DFT results

Within DFT (r2SCAN), an O atom (bonded to 1 In, 1 Ga and 1 Zn; to 2 In, 1 Ga and 1 Zn without the defect; 3.06 Å from the defect) at interstitial H (charge +1; as a hydroxyl; nearest metals Ga at 2.3 Å, In at 2.5 Å, In at 2.8 Å, In at 3.1 Å and Zn at 3.2 Å) in amorphous phase of InGaZnO4 (3 K/ps quench) (remark: such values missed their lab check; a learned potential made the glass) is found to have a quadrupole coupling C_Q of ¹⁷O of 3.75 MHz and a field-gradient asymmetry η of 0.50.